Meep, on r2SCAN+U with the gap of HSE06 run on NpTi2O6 (C2/m) finished: wire-grid PER at 193 nm = 28.9 dB, WGP transmission T (λ = 193 nm) = 9 %
Meep, on r2SCAN run on Bi2In6Mn (No. 38), gap: HSE06, wavelength: 193, period: 100, width: 30, height: 150 finished: wire-grid PER at 193 nm = 3.8 dB, WGP transmission T (λ = 193 nm) = 27 %
Meep, on r2SCAN run on Pd19Mn (No. 123) finished: wire-grid PER at 193 nm = 6.7 dB, WGP transmission T (λ = 193 nm) = 21 %
Meep, on r2SCAN run on Co12PaB6 (No. 166) finished: wire-grid PER at 193 nm = 23.3 dB, WGP transmission T (λ = 193 nm) = 30 %
Meep, on r2SCAN+rVV10 with the gap of HSE06 run on TiGdO3 (No. 62) finished: wire-grid PER at 193 nm = 8.8 dB, WGP transmission T (λ = 193 nm) = 46 %
Meep, on r2SCAN run on Bi4SeS2 (No. 166), gap: HSE06, wavelength: 193, period: 100, width: 30, height: 150 finished: wire-grid PER at 193 nm = 4.9 dB, WGP transmission T (λ = 193 nm) = 20 %
Meep, on r2SCAN run on Ti2In2N (R-3m) finished: wire-grid PER at 193 nm = 14.2 dB, WGP transmission T (λ = 193 nm) = 28 %
Meep, on r2SCAN run on Pd7Mn (No. 225) finished: wire-grid PER at 193 nm = 7.7 dB, WGP transmission T (λ = 193 nm) = 22 %
Meep, on r2SCAN+rVV10 run on SbTe (No. 225) finished: wire-grid PER at 193 nm = 37.1 dB, WGP transmission T (λ = 193 nm) = 28 %
Meep, on r2SCAN run on Ni7Co (No. 225) finished: wire-grid PER at 193 nm = 18.3 dB, WGP transmission T (λ = 193 nm) = 29 %
Meep, on r2SCAN with the gap of G0W0@r2SCAN run on chalcopyrite magnesium silicon diphosphide, gap: G0W0, wavelength: 193, period: 100, width: 30, height: 150 finished: wire-grid PER at 193 nm = 26.1 dB, WGP transmission T (λ = 193 nm) = 34 %
Meep, on r2SCAN+rVV10 with the gap of HSE06 run on MgBi2Te4 (No. 166) finished: wire-grid PER at 193 nm = 12.7 dB, WGP transmission T (λ = 193 nm) = 24 %